Compound	Case	Method	Remark	Log10 of the uptake rate on TiSi2(001) over that on SiO2 (250 °C)	Log10 of the uptake rate on TiSi2(001) over that on SiO2 (350 °C)
bare (001) face of TiSi2 in the C54 structure versus a-SiO2 with an areal OH density of 4.1 nm⁻²	initial uptake of dichlorobis(cyclopentadienyl)hafnium with no inhibitor, precursor at 10 Pa	transition-state theory on r2SCAN+rVV10 (no better than guessing on published processes)	this method missed its lab check on sticking probabilities; first steps on ideal surfaces, not a film's selectivity; one patch of a glass that a learned potential made; the reference surface relaxed to a lower form; the slab has a lower form; this approach missed its lab check on selectivity; uptake on SiO2 may be too low; uptake on TiSi2(001) may be too high	3.0	3.6